hafnium gallium germanide Hf4GaGe (I422, #97) by TPSS -> electronic density of states near the Fermi level (within about 0.4 eV) 0.767 states/eV per atom
Ag-Cu-Al compound AgCuAl2 (Pmmm, #47) by DFT (PBEsol) -> electronic density of states near the Fermi level (within about 0.2 eV) 0.332 states/eV per atom, Fermi velocity averaged over the Fermi surface 9.436 10⁵ m/s
V-Mo-Rh compound V2MoRh (Fm-3m, #225) by DFT (PBEsol) -> K_0 251 GPa
lanthanum bromide LaBr2 (R3m, #160), (0001) plane strained biaxially by +2.4%, remaining dimensions unchanged by DFT (LDA) -> Fermi velocity averaged over the Fermi surface 0.967 10⁵ m/s
BeO (F-43m), -1.5% biaxial strain in the (001) plane by DFT (r2SCAN) -> D_calc 3.079 g/cm^3, mean nearest-neighbour distance 1.637 angstrom, minimum first-shell coordination distance d_min of Be 1.637 angstrom, maximum first-shell bond length around beryllium 1.637 angstrom, relative change in the (001) interplanar spacing 1.253 %; vs lab value: unstrained BeO (wurtzite, P63mc): density 3.01 g/cm³ (X-ray density)
La-Ag-In compound LaAgIn2 (R3m, #160) by hybrid DFT (HSE06) -> volume 25.3 Å³ per atom
K4AuBr2Cl (P2/m) by hybrid DFT (HSE06) -> calculated direct band gap 3.814 eV
Cs2MgPbTe4 (I-42m) by r²SCAN+rVV10 -> calculated energy gap 0.55 eV
scandium cobalt aluminum germanide Sc3CoAl3Ge2 (P-62m, #189) by DFT (LDA) -> volume 15.9 Å³ per atom
lanthanum rhodium fluoride LaRhF6 (R-3, #148) by SevenNet-0 (machine-learned potential) -> polycrystalline shear modulus in the Voigt-Reuss-Hill approximation 12.59 GPa, E_VRH 29.17 GPa, stiffness matrix element C11 26.07 GPa, stiffness matrix element C12 -1.57 GPa, stiffness matrix element C13 13.94 GPa, stiffness matrix element C33 42.49 GPa
HfTiAl6 (P-6m2) by PET-OMat-S (machine-learned potential) (remark: without LO-TO splitting) -> highest-frequency Γ mode without LO–TO splitting 330 cm-1
LaMo2Si2C (P4/mmm) by DFT (PBEsol) -> basal-plane ρλ 15.25 10⁻¹⁶ Ω m², (ρλ)_c 17.27 10⁻¹⁶ Ω m², Poisson's ratio (Voigt–Reuss–Hill average) 0.247, polycrystalline P-wave velocity 6.870 km s⁻¹, polycrystalline transverse sound velocity 3.982 km s⁻¹, Debye temperature from elastic wave velocities 522.3 K